DFT (r2SCAN) predicts that PbCl2-type barium bromide has a computed energy band gap of 4.8 eV.
MEAM (force field) predicts that Si11C [Cm] (+3% shear strain between [010] and [001]) has an elastic strain energy of 2.829 meV per atom and a shearing stress (τ) of 1.655 GPa.